Computed values

formula	symmetry	case	method	remark	result
Sn3Sb2	Pn-3m	+2% biaxial strain in the (001) plane, other dimensions held	GGA-PBEsol	-	E(ε) − E(0) 6.781 meV per atom; average in-plane stress (tensile positive) 1.533 GPa
CrHf4N5	I4/m	-	r²SCAN	-	volume 11 A^3/atom
ZrS2	-	ultrathin sheet	GGA-PBEsol	-	electron affinity χ 6.0 eV
Ga3AlSb4	Pmm2	+0.75% uniaxial strain along [010]	GGA-PBEsol	doubtful: the gap is so narrow that the bands may be inverted	hole conductivity effective mass (directional harmonic mean) 0.062 m0